Calculated properties

When Bi2 Sb2 Se1 Te5 [#6] is calculated with PBE+D3(BJ), the mean layer spacing is 9.980 Å. We ran rev-vdW-DF2 on Br1 Cd1 I3 Sn1 [#8] and found that its mean layer spacing is 6.813 Å. We ran PBE+D3(BJ) on Bi2 Sb4 Se3 Te6 [#12] and found that its mean layer spacing is 9.803 Å. We ran rev-vdW-DF2 on O2 Pb1 Sn1 [#11] and found that its mean layer spacing is 4.986 Å. We ran PBE+D3(BJ) on ScBi2SbTe6 [Cm] and found that its mean layer spacing is 10.06 Å. We ran PBE+D3(BJ) on Mo3 Se1 Te7 W1 [#6] and found that its mean layer spacing is 13.21 Å. When Ge1 Sb4 Sn1 Te8 [#8] is calculated with rVV10, the mean layer spacing is 14.06 Å. When Bi3 Sb1 Te6 [#6] is calculated with PBE+D3(BJ), the mean layer spacing is 10.17 Å.